First-principles data

Task: estimate the r2SCAN result for a neutral palladium vacancy defect (site 4 of 5) in tetragonal MgPd12Sc3 [P4/mmm, tetragonal] (32-atom supercell, referenced to the pure elements).
Answer: defect formation energy 1.65 eV

Task: estimate the PET-OMat-S (machine-learned potential) result for tetragonal Mn3TaTi2 [P4/mmm, tetragonal].
Answer: c44 49.07 GPa, Voigt-Reuss-Hill Poisson ratio ν_VRH 0.332, polycrystalline P-wave velocity 5.469 km/s, transverse acoustic velocity vT in polycrystalline form 2.745 km/s and ΘD (elastic) 383.4 K

Task: estimate the HSE12 result for a (100)-oriented surface of tetragonal HNSr [I4mm, tetragonal] (9.4 Å slab).
Answer: electron affinity χ 1.18 eV

Task: estimate the LDA result for rhombohedral CHf2 [R-3m, rhombohedral] (remark: doubtful: it includes the strain energy of another functional's geometry).
Answer: E_f -0.71 eV per atom

Task: estimate the HSE06 result for zinc replacing bismuth in monoclinic BiLaRb2Se4 [P2/m, monoclinic] (1 out of 4).
Answer: calculated maximum gap around the Fermi energy 1.365 eV, calculated E_LUMO − E_HOMO 1.365 eV, net spin magnetisation per cell 1 Bohr magnetons and maximum site-projected spin moment 0.373 Bohr magnetons

Task: estimate the vdW-DF3-opt1 result for tetragonal Ba2I2MgS2 [I4/mmm, tetragonal].
Answer: hole conductivity effective mass (directional harmonic mean) 0.885 m0

Q: What does vdW-DF3-opt2 give for orthorhombic N2SiTi4 [Cmcm, orthorhombic]?
A: The electronic DOS in a window of about ±0.4 eV centered on the Fermi energy is 0.522 states/eV per atom.

Task: estimate the r2SCAN+SOC result for orthorhombic Ag4GaSn3Sr2 [C222, orthorhombic].
Answer: electronic DOS in a window of about ±0.4 eV centered on the Fermi energy 0.448 states/eV per atom

Task: estimate the LDA result for a (101) film of LaPdBi2 (about 8 Å thick (on the ordered crystal's own axes)).
Answer: calculated electronic band gap 0.00 eV

Q: What does rVV10 give for an isolated sheet of monoclinic Bi2Sb4SeTe8 [Cm, monoclinic] (1-layer-thick film)?
A: The E_f is -0.08 eV per atom.

Task: estimate the PET-OMat-S (machine-learned potential) result for the (010) surface of Sr3RuC4 [C2/m] (7.5 Å film).
Answer: γ_surf 0.79 J/m^2

Task: estimate the HISS result for a (100)-oriented surface of tetragonal AlAs4In4P [I-4m2, tetragonal] (8.4 Å slab).
Answer: calculated electronic band gap 1.97 eV

Task: estimate the PBEsol result for a neutral Xe interstitial in RaMnTeO6 [P312] (27-atom cell, from the pure elements).
Answer: defect formation energy 4.20 eV

Q: What does BEEF-vdW give for neutral antisite gold on the zinc sublattice in tetragonal Au3Y4Zn [P4/mmm, tetragonal] (32-atom supercell, referenced to the pure elements) (remark: doubtful: it includes the strain energy of another functional's geometry)?
A: The defect formation energy is -0.77 eV.

Task: estimate the PET-OMAD-S+D3(BJ) (machine-learned potential) result for a (100)-oriented surface of tetragonal Al2GaIn2Sb5 [I-4m2, tetragonal] (8.9 Å slab).
Answer: γ_surf 0.74 J/m^2

Q: What does SevenNet-l3i5 (machine-learned potential) give for tetragonal AgSr2Zn [P4/mmm, tetragonal]?
A: The K0 is 23 GPa.

Q: What does r2SCAN give for orthorhombic cobalt phosphosulphide [Pca2_1, orthorhombic] (remark: doubtful)?
A: The hole conductivity effective mass (directional harmonic mean) is 0.518 m0.

Task: estimate the r2SCAN result for a neutral copper vacancy defect (14-fold site) in monoclinic Cu2Ru3TaTi4 [Cm, monoclinic] (30-atom supercell, referenced to the pure elements).
Answer: defect formation energy 0.87 eV

Task: estimate the WC result for a neutral barium vacancy defect (9-fold site) in orthorhombic AlAu2Ba6 [Fmmm, orthorhombic] (27-atom supercell, referenced to the pure elements) (remark: doubtful: it includes the strain energy of another functional's geometry).
Answer: defect formation energy 1.80 eV

Q: What does HSE06 give for the (010) surface of Ca3YZr2N6 [C2/m] (15.1 Å film)?
A: The work function φ is 4.06 eV.

Q: What does rev-vdW-DF2 give for monoclinic Al4GaInSe3Te3 [Cm, monoclinic]?
A: The ΔH_mix relative to InGa5Te3Se3 (Cm) and InAl5Te3Se3 (Cm) is -2.750 meV atom⁻¹.

Q: What does r2SCAN+D3(BJ) give for a sheet of Hf2Zr2SnS10 [C2/m] (2 layers)?
A: The electron effective mass is 0.46 m0.

Task: estimate the PBEsol result for a neutral silver vacancy defect in monoclinic AgF4NaO4V2 [P2/c, monoclinic] (supercell of 48 atoms).
Answer: net spin magnetisation per cell 1 Bohr magnetons and maximum site-projected spin moment 0.196 Bohr magnetons

Q: What does HSEsol give for a (110)-oriented surface of tetragonal MnN2Ni [I-42d, tetragonal] (6.0 Å slab)?
A: The calculated electronic band gap is 0.00 eV.